Computed values

orthorhombic ZrHfCrSe (space group Pmma, no. 51), 2/2 SL by r2SCAN meta-GGA → mean distance from Cr to its 10 nearest neighbours 2.945 Å